Calculations on bismuth incorporated on the silicon sublattice (site 4 of 5) in SnSi5C4Ge2 in P3m1 (1 in 15) with DFT-PBEsol yield a lattice constant a of 3.428 Å, a mean distance from the doped site to its 4 nearest neighbours of 2.489 Å and a change in volume per atom of 3.830 %.

Calculations on N substituting for C in zinc-blende SnC in F-43m (1 in 16) with DFT-PBEsol yield a lattice constant a of 5.033 Å, a mean distance from the doped site to its 4 nearest neighbours of 2.201 Å and a change in volume per atom of 0.015 %.

With DFT-PBEsol, we obtain for NbWO4 in Cmmm a lattice constant a of 6.989 Å, a lattice constant b of 7.041 Å, a lattice constant c of 2.763 Å, a density of 8.324 g/cm³, a mean distance to the nearest neighbour of 1.992 Å and a shortest distance between two atoms of 1.954 Å.

Calculations on boron incorporated on the carbon sublattice (site 3 of 4) in Ge3C2 in Cm (12.5% B) with DFT-PBE yield a lattice constant a of 18.73 Å, a lattice constant b of 3.145 Å, a lattice constant c of 5.007 Å, a mean distance from the doped site to its 2 nearest neighbours of 1.858 Å and a change in volume per atom of 0.873 %.

Calculations on a sheet of HfSTe with DFT-PBEsol yield a lattice constant a of 3.732 Å and a height between the outermost atoms of 3.200 Å.

Calculations on strontium incorporated on the barium sublattice in Ba3P in P-31m (1 in 18) with DFT-r2SCAN yield a lattice constant a of 8.155 Å, a lattice constant c of 8.076 Å, a mean distance from the doped site to its 2 nearest neighbours of 3.037 Å and a change in volume per atom of -1.276 %.

With DFT-PBE, we obtain for In2GaN3 in P3m1 a lattice constant a of 3.461 Å and a lattice constant c of 16.95 Å.

Calculations on gallium incorporated on the aluminum sublattice (site 2 of 4) in AgAl in Pm (1 in 16) with DFT-r2SCAN yield a lattice constant a of 5.593 Å, a lattice constant b of 2.912 Å, a lattice constant c of 8.078 Å, a mean distance from the doped site to its 12 nearest neighbours of 2.854 Å and a change in volume per atom of 0.140 %.

With DFT-PBEsol, we obtain for zinc incorporated on the boron sublattice (site 1 of 2) in GaBSb2 in P3m1 (1 in 18) a lattice constant a of 3.979 Å, a lattice constant c of 13.42 Å, a mean distance from the doped site to its 4 nearest neighbours of 2.563 Å and a change in volume per atom of 1.065 %.

Calculations on InGa3As3Sb in Cm with DFT-PBEsol yield a lattice constant a of 13.79 Å, a lattice constant b of 4.162 Å, a lattice constant c of 7.213 Å, a density of 5.458 g/cm³, a mean distance to the nearest neighbour of 2.498 Å and a β of the conventional cell of 99.82 °.

Calculations on gallium incorporated on the tin sublattice in SnO in Pmmn (under -1.6% of biaxial strain in the (100) plane, 12.5% Ga) with rev-vdW-DF2 yield a lattice constant a of 3.777 Å, a lattice constant b of 3.808 Å, a lattice constant c of 4.672 Å, a mean distance from the doped site to its 4 nearest neighbours of 2.110 Å and a change in volume per atom of -3.127 %.

With PBE+D3(BJ), we obtain for As substituting for S (site 1 of 2) in 4H-SnS2 in P63mc (1 in 16) a lattice constant a of 3.663 Å, a lattice constant c of 11.72 Å, a mean distance from the doped site to its 3 nearest neighbours of 2.736 Å and a change in volume per atom of 0.520 %.

Calculations on lead incorporated on the indium sublattice (site 1 of 2) in In2Ga3As5 in Cm (1 in 6) with DFT-PBEsol yield a lattice constant a of 7.202 Å, a lattice constant b of 4.156 Å, a lattice constant c of 17.05 Å, a mean distance from the doped site to its 4 nearest neighbours of 2.710 Å and a change in volume per atom of 1.460 %.

With PBE+D3(BJ), we obtain for 1T-VTe2 in P-3m1 a lattice constant a of 3.571 Å, a lattice constant c of 6.332 Å, a density of 7.272 g/cm³, a mean distance to the nearest neighbour of 2.674 Å and a mean spacing of the layers of 6.332 Å. Experiment gives VTe2 (P-3m1) a = 3.689, c = 6.405 Å (CdI2 type).

Calculations on nickel incorporated on the manganese sublattice in rutile-type MnF2 (1 in 8) with DFT-r2SCAN yield a lattice constant a of 4.841 Å, a lattice constant c of 3.263 Å, a mean distance from the doped site to its 6 nearest neighbours of 2.025 Å and a change in volume per atom of -2.117 %.

Calculations on nitrogen incorporated on the oxygen sublattice (4-fold site) in InAl3O6 in R3 (4.17% N) with DFT-PBE yield a lattice constant a of 5.018 Å, a lattice constant c of 13.49 Å, a mean distance from the doped site to its 4 nearest neighbours of 2.026 Å and a change in volume per atom of 0.591 %.

Calculations on GeSi7 in R3m with DFT-PBEsol yield a lattice constant a of 3.869 Å and a lattice constant c of 37.86 Å.

With DFT-PBE, we obtain for a sheet of LaTe3 a lattice constant a of 4.420 Å, a mean distance to the nearest neighbour of 3.194 Å, a height between the outermost atoms of 9.628 Å and a mean distance from La to its 9 nearest neighbours of 3.361 Å.

Calculations on Ge2SSe in Pmc2_1 with rev-vdW-DF2 yield a lattice constant a of 3.787 Å, a lattice constant b of 4.352 Å, a lattice constant c of 10.77 Å, a density of 4.794 g/cm³, a mean distance to the nearest neighbour of 2.487 Å and a mean spacing of the layers of 5.387 Å.

With DFT-r2SCAN, we obtain for Ge3Si in R3m a lattice constant a of 3.966 Å, a lattice constant c of 19.43 Å, a density of 4.631 g/cm³, a mean distance to the nearest neighbour of 2.414 Å and a shortest distance between two atoms other than H of 2.399 Å.

With DFT-r2SCAN, we obtain for zirconium incorporated on the tantalum sublattice (site 1 of 2) in Ta4NbVC4 in C2/m (12.5% Zr) a lattice constant a of 14.89 Å, a lattice constant b of 3.138 Å, a lattice constant c of 5.431 Å, a mean distance from the doped site to its 3 nearest neighbours of 2.253 Å and a change in volume per atom of 1.545 %.

With DFT-PBE, we obtain for gold incorporated on the palladium sublattice in Pt3PdSi2 in C222 (1 in 4) a lattice constant a of 5.604 Å, a lattice constant b of 6.084 Å, a lattice constant c of 5.603 Å, a mean distance from the doped site to its 10 nearest neighbours of 2.756 Å and a change in volume per atom of 1.049 %.

Calculations on Zr substituting for Hf (next to 3 C and 3 N) in Hf2CN in R-3m (6.25% Zr) with DFT-PBEsol yield a lattice constant a of 3.225 Å, a lattice constant c of 31.52 Å, a mean distance from the doped site to its 6 nearest neighbours of 2.301 Å and a change in volume per atom of 0.259 %.

With DFT-r2SCAN, we obtain for niobium incorporated on the aluminum sublattice in CsCl-type AlRu (12.5% Nb) a lattice constant a of 3.007 Å, a mean distance from the doped site to its 8 nearest neighbours of 2.636 Å and a change in volume per atom of 2.520 %.

With DFT-PBEsol, we obtain for tellurium incorporated on the selenium sublattice (site 2 of 4) in RbKSe3 in P1 (1 in 18) a lattice constant a of 6.596 Å, a lattice constant b of 6.593 Å, a lattice constant c of 7.594 Å, a mean distance from the doped site to its nearest neighbour of 2.633 Å and a change in volume per atom of 1.628 %.

With DFT-PBEsol, we obtain for TiTaNb2C2 in P3m1 a lattice constant a of 3.082 Å and a lattice constant c of 9.817 Å.

Calculations on BiCl3 in Pm-3m with DFT-r2SCAN yield a lattice constant a of 5.393 Å, a density of 3.338 g/cm³, a mean distance to the nearest neighbour of 2.697 Å and a mean distance from Bi to its 6 nearest neighbours of 2.697 Å. As measured, BiCl3 (phase not stated) has a density of 4.75 g/cm³ (298 K).

Calculations on ScSbSTe2 in R3m with PBE+D3(BJ) yield a lattice constant a of 3.998 Å, a lattice constant c of 28.71 Å, a density of 5.692 g/cm³, a mean distance to the nearest neighbour of 2.811 Å and a mean spacing of the layers of 9.569 Å.

With DFT-PBEsol, we obtain for TaGe2 in Fddd a lattice constant a of 4.970 Å, a lattice constant b of 8.680 Å, a lattice constant c of 8.868 Å, a density of 11.33 g/cm³, a mean distance to the nearest neighbour of 2.626 Å and a shortest distance between two atoms of 2.609 Å. When TaGe2 (CrSi2 type, P6222) is measured, the density is 11.392 g/cm³ (X-ray density).

With DFT-PBEsol, we obtain for MnFe2Pt3Ni6 in Pmm2 a lattice constant a of 3.633 Å, a lattice constant b of 3.636 Å and a lattice constant c of 10.93 Å.

With DFT-PBE, we obtain for copper incorporated on the mercury sublattice in Cd2HgS3 in P3m1 (1 in 4) a lattice constant a of 4.155 Å, a lattice constant c of 10.18 Å, a mean distance from the doped site to its 4 nearest neighbours of 2.336 Å and a change in volume per atom of -3.436 %.

With DFT-PBEsol, we obtain for CdSbGaS4 in C2 a lattice constant a of 7.764 Å, a lattice constant b of 11.42 Å, a lattice constant c of 5.489 Å, a density of 4.171 g/cm³, a mean distance to the nearest neighbour of 2.391 Å and a mean distance from Sb to its 4 nearest neighbours of 2.652 Å.